Simulation summary

At the MACE-MPA-0 (machine-learned potential) level, ZrRh5 in Cmmm, no. 65 shows a formation energy from the elements of -0.42 eV/atom.